At the hybrid DFT (HSE06) level, near-interface C_O plus H in an a-Al2O3/a-InGaZn4O7 stack (depth in a-InGaZn4O7 = 1.9 Å, relative to interface 1) (remark: one site in one model; one charge is only metastable; the passivant doesn't stay bonded at the defect; includes a wider rearrangement of the stack; an unsure charge correction; this method missed its lab check) shows a transition level above valence band of amorphous InGaZn4O7 (+5/+4) of 3.75 eV.

At the DFT (r2SCAN) level, Sc_Hf defect near the interface between amorphous HfO2 and the amorphous InGaZn4O7 beneath it (at a depth of 0.7 Å in amorphous HfO2 from interface 1, 5-fold coordinated by O) (remark: one site in one model; a metastable level in HSE06; the same calculation in HSE06 missed its lab check) shows a transition level above valence band of amorphous InGaZn4O7 (0/-1) of 0.66 eV.